Computed values

PET-MAD-S 1.6 (machine-learned potential) predicts that MgTe (P6_3mc, #186) has a lowest zone-center optical phonon frequency (negative if imaginary) of 32.34 1/cm.
optB86b-vdW predicts that a 2D sheet of GeSe (uniaxial ε = +4.8% along the shortest lattice translation) has a lowest zone-center optical phonon frequency (negative if imaginary) of -42.22 1/cm.
PBEsol predicts that Pb3Si (P-4m2, #115) has a lowest zone-center optical phonon frequency (negative if imaginary) of 10.12 1/cm.
PBEsol gives K2As2SnS6 (P-3, #147) a lowest zone-center optical phonon frequency (negative if imaginary) of 49.33 1/cm, a mean clamped-ion dielectric constant of 6.305 and a polarization-averaged long-wavelength refractive index of 2.511.
LDA gives HfSiO4 (I-4m2, #119) (ε_biax = +1.5% in the (001) plane, all other strains zero) a lowest zone-center optical phonon frequency (negative if imaginary) of 131.8 1/cm, a mean clamped-ion dielectric constant of 3.899, a polarization-averaged long-wavelength refractive index of 1.974 and an extraordinary minus ordinary refractive index of 0.038. As measured, unstrained HfSiO4 (phase not stated) has an electronic permittivity of 3.8.
PET-OMat-S+D3(BJ) (machine-learned potential) gives Ga2AlPAs2 (Imm2, #44) a lowest zone-center optical phonon frequency (negative if imaginary) of 71.98 1/cm.
PBE predicts that Ga5Sc3N8 (P3m1, #156) (using the Ga5Al3N8 cell parameters) has a lowest zone-center optical phonon frequency (negative if imaginary) of 31.26 1/cm, a mean clamped-ion dielectric constant of 6.149, a polarization-averaged long-wavelength refractive index of 2.480 and an extraordinary minus ordinary refractive index of -0.016.
optB88-vdW predicts that ZrSSe (C2/m) has a lowest zone-center optical phonon frequency (negative if imaginary) of 59.72 1/cm.
PBEsol gives LiAuF6 (R-3, #148) (+0.8% (0001) biaxial strain) a lowest zone-center optical phonon frequency (negative if imaginary) of 103.2 1/cm.
MACE-MPA-0 (machine-learned potential) predicts that Sc2LuAlO6 (R3, #146) has a lowest zone-center optical phonon frequency (negative if imaginary) of 158.3 1/cm.
MACE-MPA-0 (machine-learned potential) gives CaNiO2 (R-3m) a lowest zone-center optical phonon frequency (negative if imaginary) of 168.2 1/cm.
GFN1-xTB (tight binding) gives TiW6 (Fmmm) a lowest zone-center optical phonon frequency (negative if imaginary) of 42.81 1/cm.
r2SCAN predicts that Cd2HgTe3 (I-4m2, #119) (-2.4% (001) biaxial strain) has a lowest zone-center optical phonon frequency (negative if imaginary) of 22.01 1/cm.
MEAM (force field) gives NiFeCo (I4mm) a lowest zone-center optical phonon frequency (negative if imaginary) of 130.3 1/cm.
PET-OMAD-S (machine-learned potential) gives hcp Ru (P63/mmc) (-3% biaxial strain in the (10-10) plane) a lowest zone-center optical phonon frequency (negative if imaginary) of 217.7 1/cm.
PET-MAD-S 1.6 (machine-learned potential) gives ZrSiS (P4/nmm, #129) (uniaxial strain ∥ [100]: +0.8%) a lowest zone-center optical phonon frequency (negative if imaginary) of 131.5 1/cm.